Calculated properties

1. hcp Ru(10-10) with one adsorbed Ru atom per cell, cut with its top layer 0.78 Å above the next, 92 Å² surface cell: PBEsol + Boltzmann transport (remark: the same calculation in r2SCAN missed its lab check) non-specularity 1 − p of electron scattering (0 if specular) 0.664, resistivity size-effect coefficient per surface, Δρ × t, thick-film limit, average over current directions 4.50 μΩ cm nm, excess resistivity × film thickness per surface, thick-film limit, for current flow along [1-210] 5.61 μΩ cm nm, excess resistivity × film thickness per surface, thick-film limit, for current flow along [0001] 3.39 μΩ cm nm, diffuse scattering cross-section per defect, σ_diff 20.3 Å², surface-defect resistivity increase times thickness, referred to the clean surface, per 1 nm⁻² of defects 1.38 μΩ cm nm
2. a-InGaZnO4 (cooling rate 3 K/ps), O atom (bonded to 2 In and 3 Zn; to 2 In and 2 Zn without the defect; 3.75 Å from the defect) at interstitial H (charge +1; as a hydroxyl; nearest metals Zn at 2.4 Å, Zn at 2.5 Å, In at 2.6 Å, Ga at 2.9 Å and In at 3.0 Å): LAK on r2SCAN geometries (remark: such values missed their lab check; a learned potential made the glass; includes a lasting rearrangement of the glass) nuclear quadrupole coupling constant C_Q of ¹⁷O 2.29 MHz
3. gas-phase dissociative electron attachment e⁻ + SiMe3(NMe2) → SiMe3⁻ + NMe2: r2SCAN-D4//ωB97X-D3(BJ) (remark: not checked against measurements) 0 K thermochemical threshold energy 3.01 eV
4. Rh(cyclo[CCHCHCHCH])(CO)2 adsorbed on Al/Rh-terminated RhAl(110): RPBE//rev-vdW-DF2 (remark: the same calculation in rev-vdW-DF2 missed its lab check) formation energy taking Rh(s), CH4(g), H2O(g) and H2(g) as the reference states 10.35 eV